DFT results

At the HSE06 level, an O vacancy near the interface of Al2O3 on In0.5Ga0.5As(110) (0.8 Å into the amorphous Al2O3 from interface 2, the lower (110) face of In0.5Ga0.5As against Al2O3, at a site bonded to 2 Al + 1 Ga) (remark: one site in one model; one charge is only metastable; the glass itself may hold the carrier; includes a wider rearrangement of the stack; not converged with the cell's size; this method missed its lab check) shows a thermodynamic charge-state transition energy (-1/-2) from the valence band top of In0.5Ga0.5As of 1.09 eV, a thermodynamic transition level (-1/-2), energy below the conduction band edge of In0.5Ga0.5As of -0.57 eV, a -1/-2 CTL referenced to the VBM of amorphous Al2O3 of 4.40 eV and a conduction band minimum of amorphous Al2O3 minus the (-1/-2) charge transition level of 1.04 eV.